Formula, Symmetry, Functional, Atomic volume [Å³/atom]
ordered W₀.₅Mo₀.₅O₃, "Amm2, orthorhombic", vdW-DF-cx, 12
W₂Mo, "I4/mmm, tetragonal", SevenNet-0 (machine-learned potential), 16